{"compound": "Mg3La2Pd2 intermetallic", "system": "(100)-oriented slab, ≈14-Å-thick layer, indices in the ordered crystal's lattice basis", "method": "HSE", "density of states within about 0.2 eV of the Fermi level [states/eV per atom]": 0.445}
{"compound": "(001)-oriented filled β-Mn-type Pd2Mo3N surface", "system": "t_film = 8.5 Å", "method": "HSE03", "density of states within about 0.2 eV of the Fermi level [states/eV per atom]": 0.601}
{"compound": "hafnium titanium germanide (HfTiGe4)", "space_group": "C2/m, monoclinic", "system": "(110) surface plane, t_film = 11.8 Å", "method": "HSE", "density of states within about 0.2 eV of the Fermi level [states/eV per atom]": 0.451}
{"compound": "MgRh4Zn3 intermetallic", "space_group": "R-3m, rhombohedral", "system": "(11-20) surface plane, t_film = 10.6 Å", "method": "r²SCAN", "density of states within about 0.2 eV of the Fermi level [states/eV per atom]": 0.751}
{"compound": "NiCu2Al3", "space_group": "P4/mmm", "method": "r²SCAN+rVV10", "density of states within about 0.2 eV of the Fermi level [states/eV per atom]": 0.206}
{"compound": "iron silicide (Fe7Si)", "space_group": "I4/mmm, tetragonal", "system": "(100) surface plane, t_film = 3.9 Å", "method": "LDA", "density of states within about 0.2 eV of the Fermi level [states/eV per atom]": 1.185, "spin polarisation near the Fermi level [%]": -31.69, "largest spin moment on one atom [μB]": 2.435}
{"compound": "ScNi2Sb", "space_group": "P63/mmc", "system": "(10-10) surface, 7.2 Å film", "method": "GGA-PBEsol", "density of states within about 0.2 eV of the Fermi level [states/eV per atom]": 0.683}
{"compound": "CoNi2Cu intermetallic", "space_group": "P4/mmm, tetragonal", "system": "(110) surface plane, t_film = 5.2 Å", "method": "LDA", "density of states within about 0.2 eV of the Fermi level [states/eV per atom]": 1.287, "spin polarisation near the Fermi level [%]": -73.69, "largest spin moment on one atom [μB]": 1.820}